Calculated properties

| Crystal | Space group | System | Theory | Cell volume per atom [Å^3/atom] |
|---|---|---|---|---|
| Ga2PAs | P3m1 | - | GFN1-xTB (tight binding) | 23.2 |
| GeSnO4 | P321 | - | DFT-PBEsol | 20.4 |
| InScN2 | P3m1 | under uniaxial strain of +2% in the [1-100] direction | DFT (LDA) | 14.3 |
| InB5N3P3 | P3m1 | - | DFT (LDA) | 11.3 |